Compound & Space group & Functional & Result \\
\hline
V2RhPt & Cmmm & DFT-r2SCAN & size of the spin moment per vanadium atom with spin-orbit interaction included 0.82 μB \\
TiCu$_{7}$Al$_{5}$ & Imm2 & DFT-r2SCAN & ρλ figure of merit along the worst transport axis 19.9 ×10⁻¹⁶ Ω m² \\
BaGaSn & P$\bar{6}$m2 & DFT-r2SCAN & L* (CIELAB colour) 73; color coordinate a* -1; b* (CIELAB color) 8; C* (CIELAB color) 8 \\
BiSbO3 & C2/c & r²SCAN shifted to the HSE06 gap with spin–orbit coupling & calculated absorption edge offset above E$_{g}$ 0.14 eV; photon energy at which the direct absorption coefficient reaches 10 μm⁻¹ 3.12 eV; direct absorption coefficient at 589 nm 0.00 per μm; ideal solar conversion efficiency of a 0.5 micron thick PV cell without phonon-assisted absorption 8.2 % \\
Fe$_{7}$O$_{2}$F$_{14}$ & P$\bar{1}$ & r²SCAN+U & cell volume per atom 12.7 Å³ per atom \\
LaIrGe & I41md & DFT-r2SCAN & V$_{zz}$ at the La nucleus -7.67 ×10²¹ V/m²; η of the EFG at La 0.28; magnitude of the La quadrupole coupling constant 38.2 MHz; highest pure quadrupole resonance frequency of lanthanum 8.12 MHz; V$_{zz}$ at the Ge nucleus 8.96 ×10²¹ V/m²; η of the EFG at Ge 0.56 \\
La$_{3}$SnC & P$\bar{1}$ & DFT-r2SCAN & DOS at the Fermi level (SOC included) 0.66 per eV per atom \\
Pd$_{9}$CuSb$_{2}$ & P4/mmm & DFT-r2SCAN & plasma frequency 2.87 eV; √⟨v_F²⟩ 2.88 ×10⁵ m/s; ρ$_{0λ}$ product 19.6 ×10⁻¹⁶ Ω m²; min. plasma freq. 2.68 eV; ω$_{p}$,max 2.96 eV; ρλ product along the best axis 19.2 ×10⁻¹⁶ Ω m² \\
BaInGa$_{3}$ & I4mm & DFT-r2SCAN & shear modulus G 26.1 GPa; modulus of elasticity 66.4 GPa; lateral contraction ratio ν 0.27; density 6.26 g/cm^3; bulk modulus B 48.6 GPa; universal anisotropy factor A$_{U}$ 0.51 \\
Cu$_{2}$PtGa & P4/mmm & DFT-r2SCAN & magnitude of the Ga quadrupole coupling constant 17.3 MHz; highest pure quadrupole resonance frequency of gallium 8.65 MHz \\
Sc$_{3}$Pt$_{2}$Au$_{3}$ & P$\bar{6}$2m & DFT-r2SCAN & hyperbolic spectral bandwidth Δ(ħω) 0.00 eV; average imaginary part of the interband relative permittivity (800–2500 nm) 39 \\
BaGa$_{3}$Ge & I4mm & DFT-r2SCAN & number of 5p electrons per barium atom in filled states 5.9; occupied Ba 5p band center relative to the Fermi level -14.13 eV; number of 4s electrons per gallium atom in filled states 1.2; occupied Ga 4s band center relative to the Fermi level -6.44 eV; number of 4p electrons per gallium atom in filled states 2.2; occupied Ga 4p band center relative to the Fermi level -3.73 eV \\
Rb3TlPu2Te6 & C2/m & r²SCAN+rVV10 & ΔE$_{hull}$ 58 meV atom⁻¹; cohesive energy per atom 3.41 eV per atom; density 6.11 g/cm^3; ΔH$_{f}$ (incl. SOC) -1.134 eV per atom \\
MnPdP & P4/nmm & DFT-r2SCAN & Mn local moment 2.18 μB; Pd local moment -0.05 μB; P local moment -0.14 μB \\
Fe$_{3}$Ge & Pmmn & DFT-r2SCAN & plasma frequency 5.05 eV; √⟨v_F²⟩ 5.14 ×10⁵ m/s; ρ$_{0λ}$ product 12.2 ×10⁻¹⁶ Ω m²; min. plasma freq. 4.58 eV; ω$_{p}$,max 5.68 eV; ρλ product along the best axis 10.4 ×10⁻¹⁶ Ω m² \\
KAgSn$_{2}$Cl$_{6}$ & P1 & r²SCAN+rVV10 & cell volume per atom 27.7 Å³ per atom \\
V$_{6}$InSb & Pm$\bar{3}$ & DFT-r2SCAN & reflectivity at 450 nm 54 %; reflectivity at 550 nm 57 %; reflectivity at 633 nm 54 %; reflectivity at 650 nm 54 % \\
YCdIn & P63mc & DFT-r2SCAN & interband imaginary permittivity ε″ at 0.5 eV 5.2; interband imaginary permittivity ε″ at 0.75 eV 6.1; interband imaginary permittivity ε″ at 1 eV 26; interband imaginary permittivity ε″ at 1.25 eV 24; interband imaginary permittivity ε″ at 1.5 eV 50; interband imaginary permittivity ε″ at 2 eV 20 \\
C12H24Ca2CoN6O24 & P-1 & r²SCAN+U+rVV10 & elastic stiffness constant C$_{45}$ 4.4 GPa; elastic stiffness constant C$_{46}$ -2.4 GPa; elastic stiffness constant C$_{56}$ -3.5 GPa \\
Tl$_{3}$BiPo & P2$_{1}$/m & r²SCAN+rVV10 & shortest Bi–Bi bond length 3.11 Å; shortest Tl–Po distance 3.26 Å; shortest Tl–Bi distance 3.28 Å \\
cubic Sr$_{2}$Si & - & DFT-r2SCAN & shortest Sr–Si distance 3.30 Å \\
Ba6EuCl2F12 & P-6 & DFT-r2SCAN & energy separation to the next valence band of the same spin 0.00 eV \\
TbOCl & P4/nmm & DFT-r2SCAN & shortest Tb–O distance 2.25 Å; shortest Tb–Cl distance 3.07 Å \\
CoRhPt$_{2}$ & P4mm & DFT-r2SCAN & number of 3d electrons per cobalt atom in filled states 7.6; occupied Co 3d band center relative to the Fermi level -3.03 eV; number of 4d electrons per rhodium atom in filled states 8.2; occupied Rh 4d band center relative to the Fermi level -2.86 eV; number of 5d electrons per platinum atom in filled states 9.0; occupied Pt 5d band center relative to the Fermi level -3.47 eV \\
Ca$_{2}$CuAu & P2$_{1}$/m & DFT-r2SCAN & V$_{zz}$ at the Cu nucleus -3.38 ×10²¹ V/m²; η of the EFG at Cu 0.91; magnitude of the Cu quadrupole coupling constant 18.0 MHz; highest pure quadrupole resonance frequency of copper 10.2 MHz \\
Y$_{2}$ScRhAl$_{3}$Si$_{2}$ & Amm2 & DFT-r2SCAN & unscreened free-carrier plasma energy ħω_p 2.75 eV; smallest principal Drude plasma energy ħω_p 2.62 eV; lowest bulk plasmon energy 15.59 eV; solar absorptivity of the opaque material 51 %; light transmittance τ$_{v}$ of a 10 nm layer 23 %; hyperbolic spectral bandwidth Δ(ħω) 0.00 eV \\
YMn2Ga5 & I4/mmm & DFT-r2SCAN & mean Bader charge on yttrium atoms 1.46 e; mean Bader charge on manganese atoms 0.33 e; mean Bader charge on gallium atoms -0.43 e \\
Gd$_{2}$CuSi$_{3}$ & Fmmm & DFT-r2SCAN & V$_{zz}$ at the Cu nucleus 0.40 ×10²¹ V/m²; η of the EFG at Cu 0.10; magnitude of the Cu quadrupole coupling constant 2.12 MHz; highest pure quadrupole resonance frequency of copper 1.06 MHz \\
Sr$_{5}$P$_{8}$ & C2/m & DFT-HSE06 & calculated bandgap energy 1.87 eV \\
GeOF2 & C2/m & r²SCAN+rVV10 shifted to the HSE06 gap & n(0) 1.54; high-frequency dielectric constant 2.37; refractive index at 589 nm 1.55; birefringence Δn at long wavelengths 0.067; refractive-index anisotropy at 589 nm 0.070; reciprocal dispersive power 67 \\
Co$_{2}$Rh$_{4}$GaAl & P4/mmm & DFT-r2SCAN & real relative permittivity (n² − k²) at 633 nm 2.5; absorptive part ε$_{2}$ of the complex permittivity for 633 nm light 27 \\
Ca2Au2ZnIn3 & Cm & DFT-r2SCAN & interband imaginary permittivity ε″ at 3 eV 14; interband imaginary permittivity ε″ at 5 eV 4.1 \\